Computed values

1. t-HfO2 (101) slab in vacuum (P42/nmc, 6 cation layers), indexed to lattice parameters 3.6, 3.6 and 5.2 Å, clean slab, each 45 Å² surface cell containing 1 O vacancy and 1 Ba on second-cation-layer Hf sites: LDA on r2SCAN+rVV10 geometries (remark: not checked against measurements; the doped film is only metastable) solution energy (taking up rock-salt BaO and giving off monoclinic HfO2) -0.087 eV per Ba, change on doping in the vacuum-level step (face near the dopants minus far face) -0.54 eV